Calculated properties

formula	system	functional	remark	anharmonic fundamental frequency in the independent-mode approximation [cm-1]	anharmonic first-overtone frequency [cm-1]	ν_anh(0→1) with D replacing H [cm-1]	anharmonic isotopic frequency ratio ν_H/νD	anharmonic frequency shift relative to the harmonic value [%]
C-type yttrium(III) oxide	interstitial hydrogen paired with interstitial hydrogen, charge 0, C1 symmetry, local vibrational mode: the highest of 6, mainly a stretch of O-H	DFT-r2SCAN	the structure may be metastable in r2SCAN; the neighbours' giving way would lower it by roughly 3%	3199	6168	2373	1.348	-6.3